Simulation summary

[PBEsol] rhombohedral TaSiGe2 in R3m, #160: density = 6.520 g/cm³, mean distance to the nearest neighbour = 2.429 Å, lattice constant a = 3.830 Å, lattice constant c = 21.31 Å, mean distance from the Ta site to its 4 nearest neighbours = 2.538 Å
[GFN1-xTB (tight binding)] orthorhombic Mo3VS8 in Pmm2, #25 (remark: doubtful: it relaxed to a cell whose proportions differ from the given one's by over 8%): density of states within about 0.4 eV of the Fermi level = 0.465 states/eV per atom, shear modulus (Hill average) = 19.50 GPa, Young's modulus (Hill average) = 51.55 GPa
[PBEsol] trigonal GaAlAsSb in P3m1, #156: volume = 26.0 Å³ per atom
[PBEsol] rhombohedral CeB3C3 in R3m, #160, +1.5% isotropic strain within the (0001) plane: energy relative to the unstrained cell = 2.178 meV/atom, mean in-plane stress, positive in tension = 2.209 GPa
[LDA] monoclinic IrPdGeSi in Pm, #6: mean distance from the Ir site to its 10 nearest neighbours = 2.636 Å
[PBEsol] tetragonal ScTaO4 in P-4m2, #115: volume = 10.4 Å³ per atom
[PET-OMAD-S (machine-learned potential)] rhombohedral Mg6Se5Te in R3, #146: bulk modulus = 42 GPa
[PET-OMAD-S (machine-learned potential)] NaYBi6 in P4/mmm, +1.5% uniaxial strain along [001]: volume = 29.2 Å³ per atom
[PET-OMAD-S (machine-learned potential)] rhombohedral GeHf3C3Sn in R3m, #160: formation energy = 0.13 eV per atom
[PBEsol] trigonal Cu2ZnSnO4 in P-3m1, #164, -0.8% isotropic strain within the (0001) plane (remark: doubtful): magnetic moment = 0.07 μB per atom
[PBE] Y3TlZnP4 in P-43m, +0.8% uniaxial strain along [111]: lattice constant a = 6.482 Å, density = 4.027 g/cm³, mean distance to the nearest neighbour = 2.638 Å, shortest distance from Zn to its first shell of neighbours = 2.495 Å, longest distance from Zn to its first shell of neighbours = 2.497 Å, mean transverse strain = -0.335 %
[PBE] cubic CsLiTa2O6 in Fm-3m, #225 (remark: without LO-TO splitting): highest zone-center phonon = 845 cm⁻¹